Computed values

According to ωB97X-D3(BJ), the transition state of the gas-phase abstraction Ir(acac)(cod) + OH → Ir(CH3C(O)CHC(CH2)O)(cod) + H2O (doublet path; acac: acetylacetonate, cod: 1,5-cyclooctadiene) has an imag. freq. (abs. value) of 1115 cm^-1, an Ir···O separation in the additional bonding contact between the reactants of 2.12 Å, an Ir-O MBO (additional reactant–reactant bond) of 0.52, a Hirshfeld partial charge summed over the first reactant's atoms of 0.09 e and a fragment spin population of reactant 1 of 0.98.
According to ωB97X-D3(BJ), the transition state for the insertion reaction AlF$_3$ + SiH$_2$ → Al(SiH$_2$F)F$_2$ in the gas phase (2-step reaction in the singlet state, step 2) has an imag. freq. (abs. value) of 104 cm^-1 and a Hirshfeld partial charge summed over the first reactant's atoms of -0.16 e.
According to ωB97X-D3(BJ), the TS of the addition reaction MoO$_2$F$_2$(g) + Si$_2$H$_6$(g) → MoO(SiH$_3$O)(SiH$_3$)F$_2$(g) (singlet PES) has an imag. freq. (abs. value) of 255 cm^-1, a Mo···Si separation in the additional bonding contact between the reactants of 2.84 Å, a Mo-Si MBO (additional reactant–reactant bond) of 0.31 and a Hirshfeld partial charge summed over the first reactant's atoms of -0.11 e.
At the ωB97X-D3(BJ) level, the transition state of the gas-phase oxidative addition Ru(C2H5)Cp(CO) + SiH2Cl2 → Ru(SiH2Cl)(C2H5)CpCl(CO) (singlet path) shows an imag. freq. (abs. value) of 77 cm^-1 and a Hirshfeld partial charge summed over the first reactant's atoms of 0.10 e.